We ran DD-r2SCANH on monoclinic AsK3P2 [#15] (under uniaxial strain of +0.8% in the [100] direction) and found that its theoretical band gap is 1.51 eV.